{"compound": "As8CdSi4Zn3", "space_group": "C2", "method": "MS1", "computed E_g [eV]": 1.43}
{"compound": "FeGeTa", "space_group": "P-62m", "method": "hybrid DFT (HSE06)", "computed E_g [eV]": 0.00}
{"compound": "GaAl3P2Sb2", "space_group": "Cm", "system": "(010) surface, 8.2 Å film", "method": "hybrid DFT (HSE06)", "computed E_g [eV]": 1.63}
{"compound": "GeS2 (germanium(IV) sulfide)", "space_group": "Fdd2", "system": "(010) surface plane, 15.0-Å-thick slab", "experiment": "bulk GeS2 (phase not stated): band gap = 3.4 eV", "method": "DFT (r2SCAN)", "computed E_g [eV]": 2.01}
{"compound": "AuPt(10-10) surface", "space_group": "P63/mmc", "system": "7.3-Å-thick slab", "experiment": "bulk Au0.5Pt0.5 (alloy): band gap = 0 eV (metallic, no gap)", "method": "hybrid DFT (HSE06)", "computed E_g [eV]": 0.00}
{"compound": "Ga2PSb", "space_group": "Pmn21", "method": "HSE12", "computed E_g [eV]": 0.84}
{"compound": "SnSi2Ge3", "space_group": "C2/m", "system": "(100) surface, 17.2 Å film, hydrogen-capped", "method": "HSEsol", "computed E_g [eV]": 1.09}
{"compound": "Au3La", "space_group": "P63/mmc", "method": "hybrid DFT (HSE06)", "computed E_g [eV]": 0.00}